According to PET-OMat-S (machine-learned potential), a (112̄0)-oriented surface of Co₂AgCu (R3m) (5.2 Å film) has a surface energy of 1.46 J/m². At the HISS+SOC level, a (110)-oriented surface of Tl₄InBr₅ (I4/m) (14.6 Å film) shows an ionization potential of 5.70 eV. At the PET-OMat-S (machine-learned potential) level, Sc₈P₂As₂Bi₃Sb (C2/m) shows a transverse speed of sound in a polycrystal of 2.440 km/s and an elastic Debye temperature of 284.1 K. At the PBEsol level, the Sn_{P} defect in AlPO₄ (Cmcm) (1 in 8) shows a substitution energy of 6.69 eV. At the rVV10 level, Pt₄S₄Se₃Te (P3m1) shows a lattice constant a of 3.757 Å and a lattice constant c of 20.67 Å. At the PBEsol level, Ga₆SbAs₅ (P31m) (remark: without LO-TO splitting) shows a highest zone-center phonon frequency of 272 cm⁻¹. According to r2SCAN, Sc₄AuGa₃ (P4/mmm) has a density of states within about 0.4 eV of the Fermi level of 0.605 states/eV per atom. At the HISS level, a (112̄0)-oriented surface of ZrTa₂NbN₄ (P6̄m2) (6.0 Å film) (remark: doubtful: it includes the strain energy of another functional's geometry) shows a surface energy of 2.75 J/m². At the PBEsol level, the Se_{As} defect in Zn₂Si₂P₃As (C2) (1 in 4) shows a substitution energy of 0.46 eV. According to LDA, WSnS4 (Pmmn) (remark: doubtful: it relaxed to a cell whose proportions differ from the given one's by over 8%) has a calculated band gap of 0.00 eV. According to PBEsol+D3(BJ), a (100)-oriented surface of Cd₂SeTe (P4/nmm) (6.2 Å film) (remark: doubtful: it includes the strain energy of another functional's geometry) has a surface energy of 0.83 J/m². According to rev-vdW-DF2, the neutral V_{N} defect (site 1 of 7) in Ga₃Al₅N₇As (Cm) (32-atom cell) has a density of states within about 0.4 eV of the Fermi level of 0.104 states/eV per atom. According to r2SCAN, the neutral V_{Al} defect (site 3 of 3) in Ga₃Al₃N₅As (P3m1) (48-atom cell, from the pure elements) (remark: doubtful) has a formation energy of -1.43 eV. At the r2SCAN level, IrCuAl₂ (Cmme) shows a formation energy of -0.74 eV per atom. At the r2SCAN level, the (010) surface of Ba2Ag (Pnma) (7.1 Å film) shows a work function of 2.46 eV. According to WC, LiCa₂Y₃S₆ (C2/m) has a calculated band gap of 0.00 eV.